Formula; Method; Remark; Result
substitutional defect Sn_Ga in an unsupported GaTe sheet one monolayer thick; r²SCAN+rVV10; such values missed their lab check; "transition level above valence band (+1/0) 1.16 eV; transition level below conduction band (+1/0) 0.69 eV; transition level relative to the vacuum level (+1/0) -4.38 eV; transition level above valence band (0/-1) 1.64 eV; transition level below conduction band (0/-1) 0.21 eV; transition level relative to the vacuum level (0/-1) -3.90 eV"
reaction (Cp)* → CHCHCHCHCH* on Co/Si-terminated CoSi(100); optB88-vdW//rev-vdW-DF2; "the same calculation in rev-vdW-DF2 missed its lab check; the barrier may be too low, as DFT didn't follow the whole path"; activation barrier from the adsorbed reactant 1.09 eV